Calculated properties

crystal, symmetry, case, functional, remark, result
RbLiCd3O4, Cm, -, GAM, -, CBM effective mass 0.25 mₑ
In3Cu2Y3, "P31m, trigonal", "neutral indium antisite on the copper site (In_{Cu}), 24-atom supercell, referenced to the pure elements", hybrid DFT (HSE06), doubtful: it includes the strain energy of another functional's geometry, defect formation enthalpy ΔH_f 0.05 eV